First-principles data

r2SCAN+rVV10 predicts that Br<sub>4</sub>MgRb<sub>2</sub> (I4/mmm, #139) has a valence-band hole effective mass within the ab plane of 3.3 m0 and an effective mass of holes in the c direction of 2.3 m0.
DFT-HSE06 predicts that CsGdZnTeSe2 (Cmcm) has a computed E<sub>g</sub>^dir of 2.83 eV and a bandgap calculated with spin–orbit coupling (SOC) of 2.47 eV.
DFT-r2SCAN gives Sr2Fe2P2N (C2/m) an EFG tensor eigenvalue V<sub>zz</sub> for P of -0.66 ×10²¹ V/m², a P quadrupolar asymmetry parameter η<sub>Q</sub> of 0.93, an EFG tensor eigenvalue V<sub>zz</sub> for N of -1.10 ×10²¹ V/m², a N quadrupolar asymmetry parameter η<sub>Q</sub> of 0.32, an abs(C<sub>Q</sub>) for N of 0.543 MHz and a maximum nitrogen nuclear quadrupole resonance (NQR) frequency of 0.451 MHz.
DFT-r2SCAN gives IrO<sub>4</sub>Rb<sub>3</sub> (I4/mmm, #139) a valence-band hole effective mass within the ab plane of 19 m0 and an effective mass of holes in the c direction of 14 m0.
DFT-r2SCAN gives Mg3Ni2 (R-3) a spectral width of the hyperbolic regime of 0.00 eV and an average imaginary part of the interband relative permittivity (800–2500 nm) of 38.
r2SCAN+U gives F<sub>6</sub>K<sub>3</sub>Mn (P2<sub>1</sub>/c, #14) a Mn magnetic moment of 3.30 μB.
DFT-r2SCAN predicts that Ca<sub>2</sub>GeIr<sub>4</sub>P<sub>3</sub> (P-4m2, #115) has an ω<sub>p</sub> of 3.70 eV, a Fermi velocity v<sub>F</sub> (rms) of 5.42 ×10⁵ m/s, a ρ·λ of 20.0 ×10⁻¹⁶ Ω m², a minimum unscreened plasma frequency of 1.84 eV, a maximum plasma energy ħω_p of 4.35 eV and a ρ × λ (best axis) of 14.5 ×10⁻¹⁶ Ω m².
DFT-HSE06 predicts that Cr<sub>3</sub>Na<sub>3</sub>NbS<sub>8</sub> (R-3m, #166) has a computed band gap E<sub>g</sub> of 0.81 eV.
DFT-r2SCAN gives Hf<sub>4</sub>Ti<sub>3</sub> (P6<sub>3</sub>/m, #176) a lightness (L*) of 81, a CIELAB red-green coordinate a* of -1, a b* coordinate in CIELAB colour space of 3 and a colour coordinate C* (CIELAB) of 3.
DFT-r2SCAN gives Y2Se3 (P21/m) a band gap E<sub>g</sub> neglecting spin-orbit coupling (r2SCAN) of 1.91 eV.
DFT-r2SCAN predicts that Sc4PdCu2Ag (R-3m) has a wavelength of the reflectance dip of 480 nm and a dip reflectance of 26 %.
DFT-r2SCAN predicts that CrMn4Ga (C2/m) has a distance between nearest manganese atoms of 2.61 Å, a minimum chromium–manganese bond distance d<sub>min</sub> of 2.65 Å and a minimum manganese–gallium bond distance d<sub>min</sub> of 2.69 Å.